DFT results

Ba2ZnF6 (barium zinc fluoride) (I4/mmm, #139), (103) surface, a half layer of F termination above F and F, from the bulk band edges by HSE06 → ionization potential (IP) 8.58 eV
rock-salt SnAs (110), SnAs termination above SnAs by r²SCAN → scalar surface stress ½ Tr f (positive if tensile) 0.8 N/m
Ba4InP4 (barium indium phosphide) (P4_2/nmc, #137), (001) surface, a half layer of In termination above 2 Ba by r²SCAN+rVV10 → work function φ 3.51 eV
AlAsO4 (P3_121, #152), self-trapped electron polaron by r²SCAN → self-trapping energy 0.63 eV, trap level below the conduction band edge 3.11 eV, lattice distortion energy 2.48 eV
high-BaSi2O5, F_O, 8f site at (0.23, 0.01, 0.91), most favorable growth conditions for the defect by r²SCAN with HSE06 band edges → E_form at the VBM (q = +1) -3.35 eV, E_form at the VBM (q = 0) 2.15 eV, E_form at the VBM (q = -1) 6.55 eV
Y3O4Br (Cmcm, #63), F_O, 4c position, (x, y, z) = (0, 0.57, 0.25), growth chemical potentials minimizing the defect's E_form by r²SCAN with HSE06 band edges (remark: further charges may be stable) → formation energy with the Fermi level at midgap -1.54 eV
CuMg2InS4 (copper magnesium indium sulfide) (I-42m, #121), (001) surface, a half layer of CuIn termination above 2 S, from the bulk band edges by r²SCAN → ionization potential (IP) 4.79 eV
Si2N2O (Cmc2_1, #36), N_O–O_N center by PBE0 → pairing energy for (N_O-O_N)^+1 from N_O^0 + O_N^+1 (positive if bound) 0.05 eV, pairing energy for (N_O-O_N)^0 from N_O^-1 + O_N^+1 (positive if bound) 1.05 eV, pairing energy for (N_O-O_N)^-2 from N_O^-1 + O_N^-1 (positive if bound) 0.12 eV
Ba2MgH6 (barium magnesium hydride) (P-3m1, #164), (01-11) surface, 2 H termination above H by r²SCAN → outward relaxation of surface H atoms relative to the slab center -0.15 angstrom
CaCuO2 (calcium copper oxide) (Cmmm, #65), neutral V_O, 4h site at (0.25, 0, 0.5), O-rich conditions by r²SCAN (remark: Another defect let the crystal relax to a form that is 9 meV per atom lower, so the crystal is unstable at 0 K, and these numbers are for the undistorted form) → formation energy without structural relaxation 3.47 eV, variation of the total magnetic moment 2 μB
Bi2Sb2GeTe7 (P-3m1, #164), random-alloy phase by HSE06 → band gap from the valence band maximum to the conduction band edge at L 0.93 eV, energy gap Eg from the VBM to the CB valley at k ≈ (0.34, 0, 0.32) 0.99 eV, energy gap Eg from the VBM to the CB valley at k ≈ (0, 0.15, 0.13) 1.03 eV
Ag2Cr2O7 (silver chromium oxide) (P-1, #2), (100) surface, O termination above O and O, from the bulk band edges by HSE06 → electron affinity (EA) 5.31 eV
ScWN3 (scandium tungsten nitride) (P2_1/m, #11), V_N, 2e site (0.78, 0.25, 0.76), in equilibrium with the decomposition products of the host by r²SCAN with HSE06 band edges (remark: further charges may be stable) → formation energy with the Fermi level at midgap 1.38 eV
zinc-blende InAs (F-43m), Se on As's site, in the growth that favours it most by r²SCAN+rVV10 with HSE06 band edges (remark: further charges may be stable) → E_form at the VBM (q = +1) -0.48 eV, E_form at the VBM (q = 0) -0.05 eV
Ca2ZnO3 (calcium zinc oxide) (Cmc2_1, #36), Li_Zn by r²SCAN with HSE06 band edges → spectral width of the emission at T = 300 K (e⁻ capture, initial q = 0) 0.64 eV
CuAu-ordered CuAlS2, N_S by r²SCAN with HSE06 band edges (remark: further charges may be stable) → (-1/0) defect level above the top of the valence band 0.83 eV, (-1/0) defect level below the bottom of the conduction band 1.93 eV
ferroelectric orthorhombic HfO2, Pb_Hf by r²SCAN with HSE06 band edges → PL FWHM (300 K, hole capture, initial charge -1) 0.64 eV
Dy3CuGeSe7 (P6_3, #173), H_i by r²SCAN with HSE06 band edges (remark: 4f levels left out) → (-1/+1) defect level above the top of the valence band 1.06 eV, (-1/+1) defect level below the bottom of the conduction band 0.98 eV
KTbS2 (R-3m), Tb vacancy by r²SCAN+rVV10 with HSE06 band edges (remark: further charges may be stable) → spectral width of the emission at T = 300 K (e⁻ capture, initial q = -2) 0.42 eV
pyrite-type RuS2 (Pa-3), (110) surface, ending in S over Ru2S2, from the bulk band edges by HSE06 → ionization potential (IP) 6.10 eV
La(CN2)Cl (P2_1/m, #11), V_N, Wyckoff 2e, x = 0.57, y = 0.25, z = 0.84 by r²SCAN with HSE06 band edges → ZPL energy for hole capture by the -3 charge state 3.44 eV, relaxation energy for hole capture in charge state -3 0.78 eV, average phonon energy ⟨ħω⟩ for hole trapping at a defect of charge -3 79 meV, classical barrier for nonradiative hole capture in charge state -3 2.29 eV, peak emission energy Eem for hole capture at charge -3 (if radiative) 2.67 eV, PL FWHM (300 K, hole capture, initial charge -3) 0.61 eV
Sr2Zn4InGe3 (strontium zinc indium germanide) (P-4m2, #115), (112) surface, Ge termination above Zn by r²SCAN → scalar surface stress ½ Tr f (positive if tensile) 1.0 N/m
spinel ZnIn2O4 (110), a half layer of InO2 termination above ZnInO2, from the bulk band edges by r²SCAN → ionization potential (IP) 7.01 eV
HfSiO4 (I4_1/amd, #141), N_O–Ti_Hf center by HSE06 → net spin moment at charge +3 0 μB, net spin moment at charge +2 1 μB, net spin moment at charge +1 0 μB, net spin moment at charge 0 1 μB, net spin moment at charge -1 0 μB, net spin moment at charge -2 1 μB
RbLiHfS3 (rubidium lithium hafnium sulfide) (Cmcm, #63), Co_Hf by r²SCAN with HSE06 band edges → unpaired electron count at charge +1 2, unpaired electron count at charge 0 3, unpaired electron count at charge -1 2, unpaired electron count at charge -2 3, unpaired electron count at charge -3 2
wurtsalt ZnZrN2 (P3m1), Al on Zn's site, in equilibrium with the phases into which the crystal would decompose by r²SCAN with HSE06 band edges → E_form at the VBM (q = +1) -1.03 eV, E_form at the VBM (q = 0) 2.16 eV
ZnPtF6 (zinc platinum fluoride) (R-3, #148), V_F by r²SCAN with HSE06 band edges → (0/+1) defect level above the top of the valence band 1.19 eV, (0/+1) defect level below the bottom of the conduction band 3.17 eV, (-1/0) defect level above the top of the valence band 3.31 eV, (-1/0) defect level below the bottom of the conduction band 1.05 eV
Mg2HgCdS4 (magnesium mercury cadmium sulfide) (I-42m, #121), neutral V_S, sulfur-rich environment by r²SCAN → formation energy without structural relaxation 3.94 eV, variation of the total magnetic moment 0.0 μB
Ba3SiO5 (112) (I4/mcm, #140), a half layer of Ba termination above O by r²SCAN → surface formation energy 0.78 J m⁻²
intermetallic SrMg2Pd (010) (Cmcm, #63), Sr termination above 2 Mg by r²SCAN → scalar surface stress ½ Tr f (positive if tensile) 0.5 N/m
Ga2TeSe2 (I4_1md, #109), neutral V_Te, tellurium-rich environment by r²SCAN+rVV10 → formation energy without structural relaxation 2.81 eV, variation of the total magnetic moment 0.0 μB
Pb3ZrTi2O9 (lead zirconium titanium oxide) (Pmm2, #25), (110) surface, a half layer of O termination above PbTiO, 2 O and PbZrO, from the bulk band edges by HSE06 → ionization potential (IP) 6.53 eV